[PBEsol] Cl substituting for Mo at the coincidence interface of tetragonal MoSi2(110) with N-terminated TiN(111), one solute atom per 0.71 nm², matched at 4:9 surface cells, rotated by 0.1°, TiN strained by 0.9% and 0.6% (remark: not checked against measurements; an idealized interface, with no sites tried inside the TiN; the solute relaxes over 1 Å off that site): E_seg at the most stable segregation site, relative to a substitutional site in bulk MoSi2 (negative if bound) = -4.32 eV
[r²SCAN] Ta_Si at the (112)[1-10] symmetric tilt grain boundary in C11b MoSi2, on the Si site under the strongest compression, 1 solute/0.82 nm² (remark: not checked against measurements): solute binding energy relative to a substitutional site in bulk MoSi2, negative if bound = -0.26 eV